| Formula | Space group | Case | Functional | Remark | Result |
|---|---|---|---|---|---|
| alpha-WSi2 | - | [001] axis strained uniaxially by +1% | DFT (PBEsol) | - | average DOS within approximately ±0.2 eV of the Fermi level 0.091 states/eV per atom; total energy per atom referenced to zero strain 2.061 meV per atom; uniaxial normal stress (compression negative) 4.986 GPa |
| HfVSe4 | P2/m | +0.75% biaxial strain parallel to (100) | PBE+D3(BJ) | doubtful: the average over energy may be far from the value at the Fermi level itself, and can even change the other way | average DOS within approximately ±0.2 eV of the Fermi level 0.465 states/eV per atom; spin polarisation in the vicinity of the Fermi level 73.99 % |